HSE06 predicts that Hf$_{3}$Zr$_{3}$C$_{2}$N$_{4}$ (P3m1) has a density of states within about 0.4 eV of the Fermi energy of 0.221 states/eV per atom.